Computed values

r²SCAN run on rhodium (Rh) (space group P63/mmc), (10-11) face, half a layer of Rh termination above Rh and Rh finished: surface energy = 2.44 J/m2
r²SCAN run on calcium zinc silicide (CaZn2Si2) (space group I4/mmm), (103) face, Zn termination above Si finished: surface energy = 0.72 J/m2
r²SCAN run on manganese disulfide (MnS2) (space group Pnnm), (100) face, S termination above Mn finished: surface energy = 0.35 J/m2
r²SCAN run on SrPd2Al5 intermetallic (space group Immm), (011) face, half a layer of Sr termination above Al finished: surface energy = 1.31 J/m2
r²SCAN run on Ba2BiZrO6 (space group P-1), (100) surface, ending in half a plane of Bi over O finished: surface energy = 0.65 J/m2
r²SCAN run on hexagonal close-packed ruthenium, (0001) face, Ru termination above Ru finished: surface energy = 2.84 J/m2
r²SCAN run on strontium platinum arsenide (SrPtAs) (space group P63/mmc), (10-12) face, PtAs termination above 2 Sr finished: surface energy = 0.77 J/m2
r²SCAN run on MoO3 (space group Cmcm), (110) surface, ending in O over Mo finished: surface energy = 0.28 J/m2
r²SCAN run on cobalt palladium phosphide (CoPdP) (space group P4/nmm), (100) face, CoPdP termination above CoPdP finished: surface energy = 1.75 J/m2
r²SCAN run on Ni3S4 (space group Fd-3m), (110) surface, ending in half a plane of S over half a plane of Ni, half a plane of S and Ni2S2 finished: surface energy = 0.91 J/m2
r²SCAN run on cesium bismuth niobium oxide (CsBiNb2O7) (space group Pmc21), (210) face, half a layer of O termination above NbO2 finished: surface energy = 0.70 J/m2
r²SCAN run on TiAsTe (space group Immm), (011) face, Te termination above As finished: surface energy = 0.35 J/m2